With HISS, we obtain for a C dangling bond (backed by three Si, a C adatom over a second-layer C) near the interface of SiO2 on the polar faces of 4H-SiC (model 2) (0.4 Å into a-SiO2 from interface 1, SiO2/4H-SiC(0001) (Si face)) (remark: one site in one model; the same calculation in HSE06 missed its lab check) a (+1/0) charge transition level above the VBM of 4H-SiC of 2.88 eV.